First-principles data

Crystal	Space group	Case	Theory	Remark	Magnetic moment per atom [Bohr magnetons per atom]	experiment
BaAg₂MnSe₄	No. 23	-	DFT-r2SCAN	-	0.4	-
NbMn₂Ga	No. 225	-	DFT-r2SCAN	-	1.4	-
CoAu₇	No. 139	same cell size and shape as CoPd₇	vdW-DF2	-	0.2	-
Mn₂GeSe₄	No. 121	-	MVS	-	0.0	-
Ni2TiO4	Fd-3m	-	DFT-r2SCAN	-	0.6	-
Ba2IrScO6	Fm-3m	-	DFT-r2SCAN	-	0.2	-
Fe₂Si (diiron silicide)	No. 189	at a pressure of 3 GPa	WC	-	1.2	-
Bi2RuFeO6	P4/mmm	at 20 GPa	DFT-HSE06	-	0.6	-
CuTiF6	I4/m	-	DFT-PBEsol	-	0.1	-
Pd2Ni12CuAg	Cmmm	-	DFT-r2SCAN	doubtful: two programs disagree under PBEsol	0.6	-
NiAs-type CrTe	P63/mmc	-	DFT-PBEsol	-	1.7	saturation moment per atom = 1.25 μB (0 K)
TiHf2VO8	C222	-	DFT-r2SCAN	-	0.1	-
AcCuF6	R-3m	-	mBJ	not the ground state	0.2	-
NbAu₂Co	No. 123	-	DFT-PBEsol	-	0.4	-
FeNiCu2	P4mm	-	DFT-PBEsol	-	0.7	-
MoP₂ (molybdenum diphosphide)	No. 205	-	DFT-HSE06	-	0.8	-
MnFe14Al	Cmmm	+1.5% uniaxial strain along [001]	DFT-r2SCAN	-	2.3	-
Li2InNiF8	Cmmm	at 3 GPa	DFT-r2SCAN	-	0.1	-
Co2NiAl3	P3m1	-	TPSS	-	0.6	-
CrPt₄	No. 87	-	MS0	not the ground state	0.5	-
K₂RuCl₆ (dipotassium hexachlororuthenate)	No. 164	-	HSE12s	-	0.2	-
Fe₅Co₂Ni	No. 35	-	SOGGA	-	2.0	-
Sr₂RuRhO₆	No. 148	-	optB88-vdW	-	0.3	-
MnNi₂In₃	No. 123	-	optPBE-vdW	-	0.0	-
WCo₃Ni₄	No. 139	-	OFR2	-	0.6	-
cubic Heusler Mn₃Ge	No. 225	-	DFT (LDA)	-	0.3	Mn3Ge (D0_22, I4/mmm): saturation moment per atom = 0.23 μB (298 K, composition Mn3.4Ge)
Ni5Co2Sn	I4/mmm	-	DFT-r2SCAN	-	0.8	-
GdLiS₂	No. 166	same cell size and shape as GdInS₂	DFT-HSE06	-	1.8	-
Co₃Pt₂	No. 164	under biaxial strain of -0.75% in the (0001) plane	AM05	-	1.1	-
Ta₂Mo₅Co	No. 47	-	DFT-PBEsol	-	0.2	-
Ti2WMoCo8	P3m1	+5.4% shear strain between [0001] and [1-100]	DFT-r2SCAN	doubtful	1.0	-
D019 MoCo₃	No. 194	-3% uniaxial deformation along [1-100]	DFT-PBEsol	-	0.2	-